Computed values

formula	symmetry	case	method	result
Sc-Cu-Ga compound ScCuGa<sub>2</sub>	Cmcm, No. 63	(010) facet, 9.6-Å-thick slab	r2SCAN+SOC	work function φ 3.7 eV
GaAl<sub>6</sub>P<sub>2</sub>As<sub>5</sub>	Imm2, No. 44	-	HSE06 hybrid DFT	calculated largest E<sub>g</sub> near the Fermi energy 2.080 eV; calculated energy gap between occupied and unoccupied states 2.080 eV
SrYAgSSe<sub>2</sub>	Cmcm, No. 63	-	r2SCAN meta-GGA	directionally averaged hole effective mass (harmonic mean) 0.469 m_e; Voigt–Reuss–Hill shear modulus 28.31 GPa; isotropic Young's modulus in the Voigt–Reuss–Hill (VRH) scheme 72.22 GPa; Poisson's ratio from the Hill-averaged bulk and shear moduli 0.276; longitudinal acoustic velocity (polycrystalline average) 4.142 km s⁻¹; v<sub>t</sub> (polycrystal) 2.304 km s⁻¹
Ti<sub>5</sub>Te<sub>4</sub> (titanium telluride)	I4/m, No. 87	-	optPBE-vdW	N(E) within ~0.4 eV of E<sub>F</sub> 0.955 states/eV per atom